Calculated properties

We ran DFT (PBEsol) on substitutional Pd on the Rh site (Pd_Rh) in RhPtCu6 (P4/mmm, no. 123) (on 1 of 4 sublattice sites) and found that its substitution energy E_sub is -0.59 eV. When Pb substituting for Mg in MgRu2Ge2 (I4/mmm) (1 in 5) is calculated with r2SCAN meta-GGA, the substitution energy E_sub is 1.37 eV. When substitutional vanadium on the Nb site in LiNbTe2 (P6_3/mmc, no. 194) (on 1 of 8 sublattice sites) is calculated with r2SCAN meta-GGA, the substitution energy E_sub is 0.81 eV. We ran r2SCAN meta-GGA on substitutional Bi on the Ca site (Bi_Ca) in CsCaHF2 (P4/mmm, no. 123) (on 1 of 6 sublattice sites) and found that its substitution energy E_sub is 6.52 eV. When substitutional Te on the Bi site (Te_Bi) in Rb2KAu3Bi2 (R-3m, no. 166) (on 1 of 8 sublattice sites) is calculated with DFT-LDA (remark: doubtful), the substitution energy E_sub is -0.43 eV. We ran DFT (PBEsol) on substitutional Cu on the Sn site (Cu_Sn) in SnGe5SeTe5 (P1, no. 1) (on 1 of 4 sublattice sites) (remark: doubtful) and found that its substitution energy E_sub is 0.86 eV. We ran PET-MAD-S 1.6 (machine-learned potential) on Al substituting for Ge (site 2 of 2) in Pd2Ge (P31m) (1 in 9) and found that its substitution energy E_sub is -0.79 eV. When V substituting for Ti (site 1 of 2) in Ti3C2O (C2/m) (1 in 18) is calculated with HSE06 hybrid DFT, the substitution energy E_sub is 1.20 eV. We ran r2SCAN+D3(BJ)-ATM+SOC on substitutional Zr on the Y site (Zr_Y) in MgYRh (P31m, no. 157) (on 1 of 9 sublattice sites) (remark: doubtful: it includes the strain energy of another functional's geometry) and found that its substitution energy E_sub is 0.54 eV. We ran PET-OMat-S (machine-learned potential) on substitutional As on the Bi site (As_Bi) in Na2InBiI6 (R3, no. 146) (on 1 of 4 sublattice sites) and found that its substitution energy E_sub is 1.30 eV. We ran MS-PBEl on substitutional Sn on the In site (Sn_In) (site 1 of 3) in AuInBi (P3m1, no. 156) (on 1 of 12 sublattice sites) (remark: doubtful: it includes the strain energy of another functional's geometry) and found that its substitution energy E_sub is 0.10 eV. When V substituting for Ta in TaRhSi (Pnma) (1 in 8) is calculated with MACE-MPA-0 (machine-learned potential), the substitution energy E_sub is 0.48 eV. We ran PET-OMAD-S (machine-learned potential) on Zr substituting for Ti (site 3 of 3) in MgTi5N6 (C2/m) (1 in 15) and found that its substitution energy E_sub is 0.48 eV. When substitutional As on the S site (As_S) (site 1 of 4) in In3GaSe2S2 (Pm, no. 6) (on 1 of 8 sublattice sites) is calculated with HSE06+D3(BJ) (remark: doubtful: it includes the strain energy of another functional's geometry), the substitution energy E_sub is 2.13 eV. When substitutional Hf on the Ba site (Hf_Ba) in Ba2CuO3 (Immm, no. 71) (on 1 of 10 sublattice sites) is calculated with PET-OMat-S (machine-learned potential), the substitution energy E_sub is -2.78 eV. When substitutional Ni on the Hg site (Ni_Hg) in stannite-type Cu2HgGeS4 (on 1 of 4 sublattice sites) is calculated with DFT (PBEsol), the substitution energy E_sub is 0.00 eV. When Cl substituting for S (6-fold site) in La3NOS2 (C2/m) (1 in 8) is calculated with SevenNet-l3i5 (machine-learned potential), the substitution energy E_sub is -0.24 eV. When substitutional Se on the Te site (Se_Te) (6-fold site) in Sn2Sb2STe4 (P-3m1, no. 164) (on 1 of 16 sublattice sites) is calculated with HSE06 hybrid DFT (remark: doubtful: it includes the strain energy of another functional's geometry), the substitution energy E_sub is -0.21 eV. When substitutional Ge on the Rh site (Ge_Rh) in VRh (P4/mmm, no. 123) (on 1 of 16 sublattice sites) is calculated with r2SCAN-L (remark: doubtful: it includes the strain energy of another functional's geometry), the substitution energy E_sub is -0.03 eV. When substitutional Ca on the K site (Ca_K) (site 1 of 2) in K4Ta3NbO12 (R-3m, no. 166) (on 1 of 8 sublattice sites) is calculated with HSE06 hybrid DFT (remark: doubtful: it includes the strain energy of another functional's geometry), the substitution energy E_sub is -1.59 eV. We ran optB88-vdW on In substituting for Sn in YRh2Sn (I4/mmm) (1 in 8) (remark: doubtful: it includes the strain energy of another functional's geometry) and found that its substitution energy E_sub is 0.11 eV. We ran r2SCAN meta-GGA on substitutional Nb on the Cu site (Nb_Cu) in Cu3N (Pm-3m, no. 221) (on 1 of 24 sublattice sites) (remark: doubtful) and found that its substitution energy E_sub is 1.14 eV. We ran r2SCAN+SOC on substitutional Ga on the In site (Ga_In) in Hf6RuIn2 (P-62m, no. 189) (on 1 of 6 sublattice sites) (remark: doubtful: it includes the strain energy of another functional's geometry) and found that its substitution energy E_sub is -0.53 eV. We ran HSE06 hybrid DFT on substitutional Mg on the Li site (Mg_Li) in LiCaSb (Pnma, no. 62) (on 1 of 8 sublattice sites) (remark: doubtful: it includes the strain energy of another functional's geometry) and found that its substitution energy E_sub is 1.35 eV. We ran HSE06 hybrid DFT on In substituting for Al (site 1 of 5) in NiAg4Al5 (Pm) (1 in 20) and found that its substitution energy E_sub is 0.41 eV. We ran r2SCAN meta-GGA on substitutional Sb on the Nb site (Sb_Nb) (site 2 of 2) in Nb3SnS6 (P6_322, no. 182) (on 1 of 12 sublattice sites) and found that its substitution energy E_sub is 5.22 eV. We ran HSE06 hybrid DFT on substitutional Zr on the W site (Zr_W) (next to 4 Ag, 4 Al and 4 Cu) in W2Ag2CuAl3 (P4mm, no. 99) (on 1 of 8 sublattice sites) (remark: doubtful: it includes the strain energy of another functional's geometry) and found that its substitution energy E_sub is -1.73 eV. When substitutional Sn on the Ge site (Sn_Ge) (4-fold site) in MnCo4Ge6 (I-42m, no. 121) (on 1 of 18 sublattice sites) is calculated with DFT-LDA (remark: doubtful: it includes the strain energy of another functional's geometry), the substitution energy E_sub is 0.81 eV. We ran r2SCAN+rVV10+SOC on Au substituting for Pb (site 4 of 7) in Pb7S3SeTe3 (Cm) (1 in 21) (remark: doubtful: it includes the strain energy of another functional's geometry) and found that its substitution energy E_sub is 2.05 eV. We ran rMS-RPBEl on substitutional Ta on the Ca site (Ta_Ca) (next to 3 Ga, 7 In and 3 Pt) in Ca2Pt2In3Ga (Cm, no. 8) (on 1 of 8 sublattice sites) (remark: doubtful: it includes the strain energy of another functional's geometry) and found that its substitution energy E_sub is 2.85 eV. We ran TM on Zr substituting for Sn in Au5Sn (R32) (1 in 4) (remark: doubtful: the cell isn't fully relaxed) and found that its substitution energy E_sub is -1.18 eV. When Ti substituting for Mo (site 3 of 4) in Nb3Mo13 (Pm-3m) (1 in 26) is calculated with r2SCAN+SOC (remark: doubtful: it includes the strain energy of another functional's geometry), the substitution energy E_sub is -0.41 eV.